1. a-InGaZnO (In:Ga:Zn = 4:1:1), O atom (bonded to 3 In; 3.25 Å from the defect) at an O vacancy holding one H (charge -1; as H on metal; the missing O was bonded to 4 In; nearest metals Ga at 1.7 Å, In at 1.7 Å, In at 1.8 Å, In at 3.2 Å and Zn at 3.6 Å): LAK on r²SCAN geometries (remark: such values missed their lab check; a learned potential made the glass; it may ionize in a larger cell; metals trap two of the electrons, and in HSE06 such forms are almost never as stable as charge +1) quadrupole coupling C_Q of ¹⁷O 4.62 MHz